Simulation summary

1. BN in F-43m, interstitial B, charge 0, spin 1/2, about C2v symmetry, nucleus: B with 1 N at 1.28 Å and 2 B at 1.55 Å, part of the defect, 1.28 Å from the atom with the most spin: r2SCAN on HSE06 geometries (remark: in a test radical the isotropic part was over 25% off the all-electron value) isotropic hyperfine parameter a for ¹¹B -45.5 MHz, A_dip(¹¹B) (A∥ = A_iso + 2A_dip) 17.3 MHz
2. 4H-silicon carbide in P6_3mc, pair made of substitutional B on the C site and substitutional N on the C site, 4H polytype, charge +1, spin 1/2, on the hexagonal site of C and the quasi-cubic site of C, about C1 symmetry, nucleus: B with 4 Si at 1.92 to 2.00 Å, part of the defect and with the most spin: PBEsol on HSE06 geometries isotropic hyperfine parameter a for ¹¹B 8.25 MHz, A_dip(¹¹B) (A∥ = A_iso + 2A_dip) 16.1 MHz, boron-11 quadrupole coupling constant (QCC) 1.37 MHz, spin density integrated over the atom's Voronoi cell 0.232 electrons
3. α-quartz silicon dioxide, pair made of substitutional B on the Si site and substitutional N on the O site, charge +1, spin 1/2, about C1 symmetry, nucleus: B with 2 O at 1.32 to 1.33 Å and 1 N at 1.54 Å, part of the defect, 1.54 Å from the atom with the most spin: PBEsol on HSE06 geometries isotropic hyperfine parameter a for ¹¹B -17.2 MHz, A_dip(¹¹B) (A∥ = A_iso + 2A_dip) 2.63 MHz, boron-11 quadrupole coupling constant (QCC) 3.21 MHz, spin density integrated over the atom's Voronoi cell -0.003 electrons